First-principles data

Within r²SCAN on r²SCAN+rVV10 geometries, a surface Cu atom (bonded to 9 Cu, and to Ta of the adsorbate; 0.1 Å below the adsorbate-free surface's top heavy atom) beside the adsorbed product of the step TaCl5 → TaCl4* + Cl* on clean (111) surface of copper (1.14 nm⁻² coverage) (remark: the product may have lower forms) is found to have a Bader charge of Cu (ground state) of -0.30 e and a Bader charge of Cu (with the core hole, counting its charge) of 0.18 e.